Simulation summary

Q: What does r2SCAN meta-GGA give for the Σ33 (225)[1-10] symmetric tilt grain boundary in diamond-cubic Si?
A: The radius of the largest sphere that contains no nucleus is 2.68 Å.

Q: What does r2SCAN on HSE06 geometries give for a N atom occupying a C lattice site adjacent to a Si vacancy in 3C-SiC (3C polytype, charge 0, spin 3/2, about C3v symmetry, nucleus: Si with 4 C at 1.88 to 1.89 Å, 4.6 Å from the atom with the most spin, mean of 3 alike) (remark: a state with opposed spins is lower; not HSE06's ground state; the isotropic part lacks core polarization)?
A: The isotropic part of the ²⁹Si hyperfine tensor is -2.32 MHz and the b(²⁹Si) (A∥ = a + 2b) is -0.49 MHz.

Task: estimate the PBEsol on r2SCAN geometries result for a single Zn impurity atom in low-density glassy SiO$_{2}$ (midgap Fermi level) (remark: not checked against measurements; the glass is a bond-switching model; no lower charge was tried).
Answer: most stable charge state 0.00 e

Q: What does r2SCAN-D4/SMD//B3LYP-D4 with 12 explicit outer waters give for the acid ionization [MnF$_{2}$(H$_{2}$O)$_{4}$](aq) ⇌ H⁺(aq) + [MnF$_{2}$(OH)(H$_{2}$O)$_{3}$]⁻(aq) (remark: the same calculation in ωB97M-V/SMD missed its lab check; the method's mean absolute error on like measurements is 2.6 log units)?
A: The acid dissociation constant (pKa) at 25 °C is 9.2.

Task: estimate the ωB97M-V//ωB97X-D3(BJ) result for the gas-phase dissociation 1-C4H8⁺ → CH3CHCHCH2⁺ + H (parent molecule: 1-butene) (remark: not checked against measurements).
Answer: ΔE$_{diss}$(0 K) 1.57 eV

Q: What does transition-state theory on optB88-vdW//r2SCAN+rVV10 give for HfCl4 adsorbed on a full inhibitor layer of benzotriazole (bound by benzotriazole → C6H4N3* + ½ H2; 4.7 per nm²), less one molecule per cell, on bare Cu(111) (1.48 nm² cell) (remark: not checked against measurements; the inhibitors move aside, over an unknown barrier; with estimated vibrations)?
A: The Arrhenius E$_{des}$ for intact molecular desorption at 250 °C is 1.25 eV, the base-10 logarithm of the rate constant for desorption of the intact molecule in s⁻¹ at 150 °C is 1.9, the base-10 logarithm of the rate constant for desorption of the intact molecule in s⁻¹ at 250 °C is 4.8 and the base-10 logarithm of the rate constant for desorption of the intact molecule in s⁻¹ at 350 °C is 6.7.

Q: What does r2SCAN+rVV10 give for an unsupported (010) nanosheet comprising 5 cationic layers of m-ZrO$_{2}$ (P21/c) (pristine surface) (remark: not checked against measurements; it may have no barrier to the lower form; only metastable)?
A: The CN_eff (cation layer 1 from the higher-E$_{vac}$ side) is 5.2, the CN_eff (cation layer 2 from the higher-E$_{vac}$ side) is 6.5, the CN_eff (cation layer 3 from the higher-E$_{vac}$ side) is 6.6, the CN_eff (cation layer 4 from the higher-E$_{vac}$ side) is 6.6 and the CN_eff (cation layer 5 from the higher-E$_{vac}$ side) is 5.1.

Task: estimate the RPBE result for Si substituting for Sc at the Σ5 (310)[001] symmetric tilt grain boundary in L1_2-Al$_{3}$Sc (1 solute atom per 1.06 nm²) (remark: not checked against measurements).
Answer: minimum segregation energy over all sites, relative to a substitutional site in bulk Al$_{3}$Sc (negative if bound) -1.24 eV

Task: estimate the r2SCAN meta-GGA result for an O vacancy with added 2 F near the interface of amorphous SiO2 on amorphous InGaZnO4 (0.7 Å into the amorphous InGaZnO4 from interface 2) (remark: one site in one model; shallow levels aren't counted).
Answer: stable defect charge from VBM to CBM of amorphous InGaZnO$_{4}$ 0.00 e

Task: estimate the HSE06 on r2SCAN geometries result for a Zn atom (bonded to 4 O; 3.85 Å from the defect) at interstitial H (charge +1; as a hydroxyl; nearest metals Zn at 2.4 Å, Zn at 2.5 Å, In at 2.7 Å, Ga at 2.7 Å and Zn at 2.8 Å) in a-InGaZnO$_{4}$ (cooling rate 3 K/ps) (remark: such values missed their lab check; a learned potential made the glass; includes a lasting rearrangement of the glass).
Answer: ⁶⁷Zn quadrupolar coupling constant C_Q 14.5 MHz

Task: estimate the transition-state theory on r2SCAN+rVV10 result for the reaction HfCp(NMe2)3 → C11H22HfN3* + H* (by C-H scission; HfCp(NMe2)3 = (cyclopentadienyl)tris(dimethylamido)hafnium) at a full inhibitor layer of aniline (bound by aniline → C6H6N* + ½ H2; 1.9 per nm²) on bare Ru(0001) slab (lateral cell area 1.57 nm², under 10 Pa of gas) (remark: not checked against measurements; with estimated vibrations).
Answer: Arrhenius activation energy E$_{a}$ with the adsorbed state as initial state, T = 250 °C 0.33 eV, log10 of the frequency factor for reaction of the adsorbed molecule in s⁻¹ at 250 °C 8.4, log k (base 10, k in s⁻¹) for the surface reaction from the adsorbed state at 250 °C 5.2, common logarithm of the rate coefficient for the reverse process (per second) at 250 °C 4.8 and base-10 logarithm of the reactive sticking coefficient, 250 °C -3.9

Q: What does RPBE ΔSCF on r2SCAN+rVV10 geometries give for a C atom (bonded to O and Co, and to Ir of the surface) of intact adsorbed CoCp(CO)2 on Ir(111) (clean surface) (surface coverage 0.98 nm⁻²) (remark: its lab check passed, but had no case like this; partly dissociated, with a bond stretched by over 18%; at best metastable, as a reacted form is lower)?
A: The binding energy of the C 1s photoemission line (zero at the Fermi level, calibrated using one measured line) is 285.72 eV.

Q: What does HSE06 on r2SCAN+rVV10 geometries give for Pca2₁ ZrO$_{2}$ with In on 3.12% and Ta on 3.12% of the cation sites (zero pressure, single Zr$_{30}$InTaO$_{64}$ SQS realization, uniform (no nucleation or domain walls) switching through the tetragonal phase)?
A: The calculated energy band gap (at the transition state) is 5.50 eV.

Q: What does rev-vdW-DF2 give for the C2 adsorbate on the Al/Ir-terminated IrAl(110) facet?
A: The shortest interfacial C–Ir bond, adsorbate C to surface Ir is 2.01 Å, the shortest interfacial C–Al bond, adsorbate C to surface Al is 2.17 Å and the adsorbate C–C bond length is 1.30 Å.

Task: estimate the DFT-LDA result for Si-doped anatase TiO$_{2}$ (2 Si replacing Ti per 8 f.u.) (SQS, no configurational averaging, zero stress, space group: C2/m) (remark: not checked against measurements).
Answer: calculated energy band gap 1.87 eV

Q: What does DD-PBE0 on HSE06 geometries give for a Ni atom occupying a Hf lattice site in monoclinic HfO$_{2}$ (charge -1, spin 1/2, about C1 symmetry, nucleus: Ni with 6 O at 1.86 to 2.22 Å, part of the defect and with the most spin) (remark: not checked against measurements; the ground state is unsure)?
A: The nickel-61 quadrupolar coupling constant C$_{Q}$ is -38.0 MHz.

Q: What does HSE06 hybrid DFT give for a Sb atom occupying a Ga lattice site in wurtzite GaN in P6$_{3}$mc (total spin moment of 0 μB in the +2 charge state and 1 μB in the +1 charge state)?
A: The generalised configuration coordinate offset ΔQ between the +2 and +1 charge states is 1.57 amu^½ Å and the largest single-atom relaxation between charge states +2 and +1 is 0.15 Å.

Q: What does DD-PBE0 on HSE06 geometries give for an oxygen divacancy in ordered Hf$_{0.5}$Zr$_{0.5}$O$_{2}$ in Pc (polar orthorhombic phase, Hf and Zr in alternate (001) planes, charge -1, spin 1/2, on the O site with 2 Hf and 2 Zr at a mean 2.19 Å and the O site with 2 Hf and 2 Zr at a mean 2.19 Å, about C1 symmetry, nucleus: Hf with 5 O at 2.03 to 2.21 Å, 3.31 Å from the atom with the most spin) (remark: hardly checked against measurements for such a metal; this charge is never the stable one; the isotropic part lacks core polarization)?
A: The ¹⁷⁷Hf Fermi contact hyperfine interaction is 69.7 MHz and the ¹⁷⁷Hf anisotropic hyperfine parameter b (A∥ = a + 2b) is 5.08 MHz.

Task: estimate the r2SCAN-D4//ωB97X-D3(BJ) result for gaseous TiCl3(OMe) (name: trichloro(methoxo)titanium) (remark: not checked against measurements).
Answer: IP_vert 10.51 eV, adiabatic ionisation potential (AIP) 10.50 eV, vertical electron affinity EA_v 1.06 eV, electron affinity E(optimized neutral) − E(optimized anion) 1.81 eV and negative-ion vertical detachment energy 2.27 eV

Task: estimate the PBE0-D3(BJ) result for gaseous AsCl2(NCO).
Answer: d(As-Cl), centre to ligand 2.182 Å, d(As-N), centre to ligand 1.831 Å, central As atomic charge from intrinsic atomic orbitals 0.93 e and Bader partial charge on the As centre 1.51 e

Task: estimate the r2SCAN+rVV10 result for a ferroelectric o-phase (Pca21) Hf$_{0.5}$Zr$_{0.5}$O$_{2}$ (111) layer between two grounded Ru (0001) contacts (6 cation planes thick, ordered alloy, hcp Ru strained to fit the film, abrupt single-domain model, polarization counted from cubic fluorite, polarized from bottom to top, with one added H atom just above cation plane 1 from the bottom (by its place in the cubic fluorite), one per 45 Å², neutral cell) (remark: not checked against measurements).
Answer: formation energy of the added H (relative to H2 at 0 K, uncorrected) 0.58 eV, number of electrons donated by the defect to the bottom electrode's own atoms (Bader analysis) 0.25, excess Bader electron count due to the defect, summed over the top electrode's own atoms 0.05 and Bader charge of the added H 0.61 e

Q: What does PBEsol ΔSCF on r2SCAN+rVV10 geometries give for a C atom (in C2H6Al; bonded to 3 H and Al, and to Mo of the surface) of reacted AlMe2Cl (split into C2H6Al (on Mo) and Cl (on Mo)) on Mo(110) (clean surface) (surface coverage 0.89 nm⁻²) (remark: not checked against measurements; other products may be lower)?
A: The C 1s binding energy plus the adsorbate-free surface's work function, minus the 1s binding energy of C bonded to 3 H and Al in gaseous AlMe2Cl is -1.77 eV.

Task: estimate the TASK result for interstitial O near the interface of SiO2 on Si(001) under 1.5% biaxial compression (0.1 Å into Si from interface 1, 2 Si bonds at q = 0, 2 Si bonds at q = -2) (remark: one site in one model; one charge is only metastable; the same calculation in HSE06 missed its lab check).
Answer: E(0/-2) − E$_{V}$, with E$_{V}$ of Si 2.17 eV

Task: estimate the ωB97M-V//ωB97X-D3(BJ) result for gaseous MgH(vinyl) (name: hydrido(vinyl)magnesium) (remark: not checked against measurements).
Answer: IP_vert 9.27 eV, adiabatic ionisation potential (AIP) 8.55 eV, electron affinity E(optimized neutral) − E(optimized anion) 0.07 eV and negative-ion vertical detachment energy 0.56 eV

Task: estimate the ωB97M-V//ωB97X-D3(BJ) result for the gas-phase EI fragmentation PbCl$_{2}$ + e⁻ → [PbCl]⁺ + Cl + 2e⁻ (remark: not checked against measurements).
Answer: thermochemical onset at 0 K 10.80 eV

Task: estimate the transition-state theory with Eckart tunneling on r2SCAN-D4//ωB97X-D3(BJ) result for the oxidative addition CuI(g) + HCl(g) → CuHClI(g) (remark: the same calculation in ωB97M-V missed its lab check on rates; needs a change of spin, so may be far slower; may be far slower at low pressure; a path in another spin may be far faster).
Answer: decadic logarithm of the infinite-pressure rate coefficient in cm³ s⁻¹ molecule⁻¹ for the triplet route at 100 °C -34.7, decadic logarithm of the infinite-pressure rate coefficient in cm³ s⁻¹ molecule⁻¹ for the triplet route at 200 °C -29.7, decadic logarithm of the infinite-pressure rate coefficient in cm³ s⁻¹ molecule⁻¹ for the triplet route at 300 °C -26.4 and decadic logarithm of the infinite-pressure rate coefficient in cm³ s⁻¹ molecule⁻¹ for the triplet route at 400 °C -24.1

Q: What does r2SCAN meta-GGA give for an O atom (neighbours Ga at 1.85 Å (which has 4 O), Ga at 1.87 Å (4 O), In at 2.05 Å (5 O)) in amorphous In-Ga-Zn oxide (In:Ga:Zn = 2:2:1) (defect-free, quenched sample 8) (remark: not checked against measurements; a learned potential made the glass)?
A: The O 1s BE shift (initial state only) vs. mean O BE of the defect-free film is 0.32 eV.

Q: What does r2SCAN-D4/SMD//B3LYP-D4 with no outer waters give for the aqueous conversion of [RuOF4(H2O)] (octahedral, triplet) to [RuOF4(H2O)] (octahedral, singlet) (remark: not checked against measurements)?
A: The change in standard Gibbs free energy at 25 °C is 17.4 kJ/mol.

Q: What does ωB97M-V//r2SCAN+rVV10 with a CCSD(T) cluster correction give for the etch step (*O)SiF3 + HF(g) + HF(g) → *OH + HF(g) + SiF4(g) (HF breaking the last Si-O back bond, with a second HF as the proton's relay; once the site has reacted with 2 HF) on amorphous SiO$_{2}$ with an OH coverage of 4.1 nm⁻² (initial Si site coordination: 3 F at 1.56/1.57/1.57 Å + 1 O at 1.60 Å, A$_{cell}$ = 1.45 nm²) (remark: not checked against measurements; a better way to the gas may need less; one patch of a glass that a learned potential made; one site of one small amorphous model; the surface is metastable, as it has a lower form)?
A: The total desorption energy of both volatile products is 0.72 eV.

Q: What does HSE06 hybrid DFT give for a F atom occupying an O lattice site adjacent to a N vacancy in Si$_{2}$N$_{2}$O in Cmc2$_{1}$ (charge -1, spin 1/2, about C1 symmetry, nucleus: Si with 1 O at 1.63 Å and 3 N at 1.72 to 1.73 Å, 2.99 Å from the atom with the most spin) (remark: the isotropic part lacks core polarization)?
A: The isotropic part of the ²⁹Si hyperfine tensor is -33.0 MHz and the b(²⁹Si) (A∥ = a + 2b) is -1.99 MHz.

Task: estimate the ωB97X-D3(BJ) result for gaseous MoCp2F2⁺ (doublet, cation of: bis(cyclopentadienyl)difluoromolybdenum).
Answer: zero-point vibrational energy 4.842 eV

Task: estimate the r2SCAN on HSE06 geometries result for the O self-interstitial adjacent to the O self-interstitial in β-Ga$_{2}$O$_{3}$ in C2/m (charge +1, spin 1/2, about C1 symmetry, nucleus: O with 1 O at 1.43 Å and 2 Ga at 1.89 to 1.94 Å, 2.46 Å from the atom with the most spin) (remark: this charge is never the stable one).
Answer: eQV_zz/h at the ¹⁷O nucleus -15.3 MHz and spin density integrated over the atom's Voronoi cell 0.027 electrons